{"formula": "MnFe2PtNi4", "sg": "P4/mmm", "xc": "PBEsol", "remark": "doubtful", "magnetocrystalline anisotropy per atom (positive favours an easy axis over an easy plane) [meV atom⁻¹]": -0.399, "MAE per unit volume (positive for easy-axis anisotropy) [MJ/m³]": -5.578}